DFT results

- nickel disilicide (NiSi2) in Fm-3m, Co on Ni's site near Ni on Si's site: DFT (PBEsol) (remark: not checked against measurements; the real crystal may never be dilute in its defects; probably only metastable against splitting into two defects) E_f − E_f(Co_Si) -0.86 eV